DFT results

We ran PBEsol on Hf2SnGeO8 in Immm (remark: doubtful: it includes the strain energy of another functional's geometry) and found that its energy of mixing from HfGeO4 and HfSnO4 in the Cmmm structure is 3.065 meV/atom.